Simulation summary

1. Ca6SeTeS4 (space group C2, #5): PET-OMat-S (machine-learned potential) Voigt–Reuss–Hill shear modulus 33.80 GPa, modulus of elasticity (Hill average) 82.87 GPa, maximum zone-centre vibrational frequency of the computational cell 260.5 cm⁻¹, ΔH<sub>mix</sub> relative to Ca<sub>6</sub>SeTe<sub>5</sub> (C2/m) and Ca<sub>6</sub>SeS<sub>5</sub> (C2/m) 29.64 meV/atom, Poisson's ratio ν<sub>H</sub> in the Hill approximation 0.226, polycrystalline longitudinal sound velocity 5.520 km/s
2. As3PTe6 (space group Cm): rVV10 Voigt–Reuss–Hill shear modulus 19.02 GPa, modulus of elasticity (Hill average) 47.72 GPa, maximum zone-centre vibrational frequency of the computational cell 233.1 cm⁻¹, ΔH<sub>mix</sub> relative to As<sub>2</sub>Te<sub>3</sub> (R-3m) and P<sub>2</sub>Te<sub>3</sub> (R-3m) -2.655 meV/atom, Poisson's ratio ν<sub>H</sub> in the Hill approximation 0.255
3. AgIn2AsTe2 (space group I-4m2): GGA-PBEsol (remark: doubtful: it relaxed to a cell whose proportions differ from the given one's by over 8%) Voigt–Reuss–Hill shear modulus 16.84 GPa, modulus of elasticity (Hill average) 45.21 GPa, Poisson's ratio ν<sub>H</sub> in the Hill approximation 0.342, polycrystalline longitudinal sound velocity 3.454 km/s, transverse wave speed c<sub>T</sub> in a polycrystalline solid 1.691 km/s, elastic Debye temperature θ<sub>D</sub> 179.3 K
4. Zr2Nb2C3 (space group R-3m): MACE-MPA-0 (machine-learned potential) Voigt–Reuss–Hill shear modulus 86.80 GPa, modulus of elasticity (Hill average) 227.1 GPa, C<sub>11</sub> 371.8 GPa, C<sub>12</sub> 130.3 GPa, C<sub>13</sub> 119.2 GPa, C<sub>33</sub> 304.9 GPa
5. Be<sub>3</sub>ZnSeTe<sub>3</sub> (space group Pmm2, orthorhombic): r²SCAN Voigt–Reuss–Hill shear modulus 39.15 GPa, modulus of elasticity (Hill average) 96.71 GPa, Poisson's ratio ν<sub>H</sub> in the Hill approximation 0.235, polycrystalline longitudinal sound velocity 4.706 km/s, transverse wave speed c<sub>T</sub> in a polycrystalline solid 2.769 km/s, elastic Debye temperature θ<sub>D</sub> 323.5 K
6. MgScZr (space group I4mm, tetragonal): PET-OMat-S (machine-learned potential) Voigt–Reuss–Hill shear modulus 28.02 GPa, modulus of elasticity (Hill average) 71.57 GPa, C<sub>11</sub> 98.56 GPa, C<sub>12</sub> 21.57 GPa, C<sub>13</sub> 45.65 GPa, C<sub>33</sub> 61.87 GPa
7. Ca<sub>2</sub>Nb<sub>2</sub>O<sub>7</sub> (space group C2/m, monoclinic): MACE-MPA-0 (machine-learned potential) Voigt–Reuss–Hill shear modulus 24.39 GPa, modulus of elasticity (Hill average) 66.08 GPa, Poisson's ratio ν<sub>H</sub> in the Hill approximation 0.355, polycrystalline longitudinal sound velocity 5.626 km/s, transverse wave speed c<sub>T</sub> in a polycrystalline solid 2.669 km/s, elastic Debye temperature θ<sub>D</sub> 350.0 K
8. MgIn<sub>2</sub>Se<sub>2</sub>Te<sub>2</sub> (space group C2, monoclinic): PBE0-1/3 Voigt–Reuss–Hill shear modulus 14.92 GPa, modulus of elasticity (Hill average) 37.82 GPa, Poisson's ratio ν<sub>H</sub> in the Hill approximation 0.268, polycrystalline longitudinal sound velocity 3.099 km/s, transverse wave speed c<sub>T</sub> in a polycrystalline solid 1.745 km/s, elastic Debye temperature θ<sub>D</sub> 181.5 K
9. Sr<sub>2</sub>UCuAgS<sub>5</sub> (space group Cm, monoclinic): MACE-MPA-0 (machine-learned potential) Voigt–Reuss–Hill shear modulus 22.12 GPa, modulus of elasticity (Hill average) 56.87 GPa, maximum zone-centre vibrational frequency of the computational cell 276.2 cm⁻¹, ΔH<sub>mix</sub> relative to Sr<sub>2</sub>UCu<sub>2</sub>S<sub>5</sub> (C2/m) and Sr<sub>2</sub>UAg<sub>2</sub>S<sub>5</sub> (C2/m) 6.373 meV/atom, Poisson's ratio ν<sub>H</sub> in the Hill approximation 0.285, polycrystalline longitudinal sound velocity 3.715 km/s
10. WRu5Al4 (space group P4/mmm): MACE-MPA-0 (machine-learned potential) Voigt–Reuss–Hill shear modulus 117.9 GPa, modulus of elasticity (Hill average) 300.0 GPa, C<sub>11</sub> 361.2 GPa, C<sub>12</sub> 111.9 GPa, C<sub>13</sub> 170.0 GPa, C<sub>33</sub> 353.6 GPa
11. Y<sub>3</sub>RhIn<sub>2</sub>Al<sub>3</sub> (space group P-62m, hexagonal): PET-MAD-S 1.6 (machine-learned potential) Voigt–Reuss–Hill shear modulus 50.77 GPa, modulus of elasticity (Hill average) 125.0 GPa, C<sub>11</sub> 126.3 GPa, C<sub>12</sub> 38.57 GPa, C<sub>13</sub> 58.69 GPa, C<sub>33</sub> 135.6 GPa
12. Hf<sub>6</sub>Sn<sub>2</sub>Ge (space group P-62m, hexagonal): SevenNet-0 (machine-learned potential) Voigt–Reuss–Hill shear modulus 22.65 GPa, modulus of elasticity (Hill average) 63.70 GPa, C<sub>11</sub> 154.6 GPa, C<sub>12</sub> 110.1 GPa, C<sub>13</sub> 101.0 GPa, C<sub>33</sub> 112.5 GPa
13. Mg<sub>2</sub>CdY<sub>3</sub>PtCu<sub>2</sub> (space group Amm2, orthorhombic): PET-OMat-S (machine-learned potential) Voigt–Reuss–Hill shear modulus 24.27 GPa, modulus of elasticity (Hill average) 64.87 GPa, maximum zone-centre vibrational frequency of the computational cell 269.7 cm⁻¹, ΔH<sub>mix</sub> relative to Mg<sub>3</sub>Y<sub>3</sub>PtCu<sub>2</sub> (P-62m) and Cd<sub>3</sub>Y<sub>3</sub>PtCu<sub>2</sub> (P-62m) -8.452 meV/atom, Poisson's ratio ν<sub>H</sub> in the Hill approximation 0.337, polycrystalline longitudinal sound velocity 3.916 km/s
14. Nb2GeO6 (space group Cc): GGA-PBEsol Voigt–Reuss–Hill shear modulus 54.94 GPa, modulus of elasticity (Hill average) 140.0 GPa, Poisson's ratio ν<sub>H</sub> in the Hill approximation 0.274
15. ordered ZnSe0.25S0.25Te0.5 (space group I-4): PET-MAD-S 1.6+D3(BJ) (machine-learned potential) Voigt–Reuss–Hill shear modulus 27.30 GPa, modulus of elasticity (Hill average) 70.80 GPa, maximum zone-centre vibrational frequency of the computational cell 291.5 cm⁻¹, ΔH<sub>mix</sub> relative to Zn<sub>2</sub>SeTe (I-42d) and Zn<sub>2</sub>STe (I-42d) 1.393 meV/atom, Poisson's ratio ν<sub>H</sub> in the Hill approximation 0.297, polycrystalline longitudinal sound velocity 4.182 km/s
16. CaRhBi<sub>2</sub> (space group P4/nmm, tetragonal): MACE-MPA-0 (machine-learned potential) Voigt–Reuss–Hill shear modulus 18.92 GPa, modulus of elasticity (Hill average) 48.98 GPa, C<sub>11</sub> 75.14 GPa, C<sub>12</sub> 36.10 GPa, C<sub>13</sub> 25.39 GPa, C<sub>33</sub> 47.72 GPa